DFT results

CuI on Al-terminated θ-CuAl2(001) with 21.9 preadsorbed Cu atoms per nm², 1.46 nm² cell / rev-vdW-DF2 (remark: the surface itself rearranges; the layer rearranges into a lower form than its reference; an adsorbed state may be short-lived; it may split as it lands; the layer has a lower arrangement that the search missed; the layer is metastable) / net Bader charge on the adsorbate: -0.31 e / work function change on adsorption: -0.03 eV / highest harmonic wavenumber of the adsorbate: 164 cm-1
NO on the monoclinic HfO2(-111) facet, hydroxylated with 2.3 terminal and 2.3 bridging OH per nm² and carrying 2.3 H2O per nm², coverage 0.76 per nm², intact / r2SCAN+rVV10 / net Bader charge on the adsorbate: -0.05 e / vacuum level shift on adsorption: -0.09 eV / magnitude of the adsorbate's Hirshfeld spin moment: 0.92 μB
Al(CH3CH(CH2)CH3)Cl adsorbed on Al-terminated D023-ZrAl3(110) / rev-vdW-DF2 / net Bader charge on the adsorbate: -0.59 e / work function change on adsorption (one adsorbate per 1.47 nm²): 0.00 eV / highest harmonic wavenumber of the adsorbate: 2999 cm-1
atomic hydrogen adsorbed on the Ru(10-15) surface with 2.4 preadsorbed acetylacetonate ligands per nm², 1.69 nm² cell, acac: acetylacetonate / rev-vdW-DF2 / net Bader charge on the adsorbate: -0.24 e / work function change on adsorption: -0.01 eV / highest harmonic wavenumber of the adsorbate: 1131 cm-1
hydroxylated monoclinic ZrO2(001) (7.5 bridging OH per nm²) with adsorbed MoO2Cl2, coverage 0.93 per nm², intact / r2SCAN+rVV10 (remark: partly dissociated, with a bond stretched by over 18%; distant slab atoms move, so it may depend on the cell's size) / net Bader charge on the adsorbate: -0.25 e / vacuum level shift on adsorption: 0.57 eV
MoO2(acac)2 adsorbed on Mo(110) precovered with 14.3 Al per nm², 1.75 nm² cell, acac: acetylacetonate / rev-vdW-DF2 / net Bader charge on the adsorbate: -5.20 e / work function change on adsorption: -0.93 eV / highest harmonic wavenumber of the adsorbate: 3118 cm-1
Cu(CF2C(O)CHC(CF3)O)(cod) adsorbed on Al/Cu-terminated η2-CuAl(001) (axes b < c < a), cod: 1,5-cyclooctadiene / rev-vdW-DF2 / net Bader charge on the adsorbate: -2.42 e / work function change on adsorption (one adsorbate per 1.48 nm²): -0.05 eV / highest harmonic wavenumber of the adsorbate: 3080 cm-1
cyclo[C(CH3)CH2CH2CHCH] adsorbed on Si-terminated ZrSi2(021) (axes c < a < b) / rev-vdW-DF2 / net Bader charge on the adsorbate: -0.63 e / work function change on adsorption (one adsorbate per 0.92 nm²): -0.85 eV / highest harmonic wavenumber of the adsorbate: 3073 cm-1
SiCl3 adsorbed on Si-terminated IrSi(011) (axes b < a < c) carrying 10.2 preadsorbed P per nm², 1.57 nm² cell / rev-vdW-DF2 (remark: the surface itself rearranges; an adsorbed state may be short-lived) / net Bader charge on the adsorbate: 0.29 e / work function change on adsorption: 0.23 eV / highest harmonic wavenumber of the adsorbate: 548 cm-1
O2/β-Si3N4(10-10) with 4.5 NH2 and 4.5 NH per nm², coverage 0.76 per nm², intact / r2SCAN+rVV10 (remark: at best metastable, as a reacted form is lower in r2SCAN+rVV10) / net Bader charge on the adsorbate: -0.02 e / vacuum level shift on adsorption: 0.00 eV / magnitude of the adsorbate's Hirshfeld spin moment: 1.97 μB
AlH(CH3)2 on the Al-terminated RuAl(100) surface bearing 2.5 acetylacetonate ligands per nm², 1.61 nm² cell, acac: acetylacetonate / rev-vdW-DF2 / net Bader charge on the adsorbate: -0.36 e / work function change on adsorption: -0.28 eV / highest harmonic wavenumber of the adsorbate: 3010 cm-1
Al(CH3)3 adsorbed on Al-terminated Al3Ta(110) precovered with 3.6 N(CH3)2 per nm², 1.4 nm² cell / rev-vdW-DF2 (remark: it may split as it lands) / net Bader charge on the adsorbate: -0.03 e / work function change on adsorption: 0.04 eV / highest harmonic wavenumber of the adsorbate: 3010 cm-1
SiF4 adsorbed on Si-terminated tetragonal WSi2(112) precovered with 9.6 F per nm², 1.24 nm² cell / rev-vdW-DF2 (remark: the surface itself rearranges; may include a further rebuilding of the surface) / net Bader charge on the adsorbate: -0.01 e / work function change on adsorption: -0.10 eV / highest harmonic wavenumber of the adsorbate: 994 cm-1
SiH3SiH2SiH2 on Si-terminated NiSi2(111) with 7.8 preadsorbed CO per nm², 1.15 nm² cell / rev-vdW-DF2 (remark: an adsorbed state may be short-lived; the layer has a lower arrangement that the search missed; the layer is metastable) / net Bader charge on the adsorbate: 0.20 e / work function change on adsorption: -0.32 eV / highest harmonic wavenumber of the adsorbate: 2196 cm-1
OH adsorbed on the Rh(111) surface with 1.9 preadsorbed Cp ligands per nm², 1.57 nm² cell / rev-vdW-DF2 / net Bader charge on the adsorbate: -0.48 e / work function change on adsorption: 0.00 eV / highest harmonic wavenumber of the adsorbate: 3529 cm-1
MoCl5 on clean Pt(111), coverage 0.94 per nm², intact / r2SCAN+rVV10 / net Bader charge on the adsorbate: -0.37 e / work function change on adsorption: 0.26 eV / magnitude of the adsorbate's Hirshfeld spin moment: 1.76 μB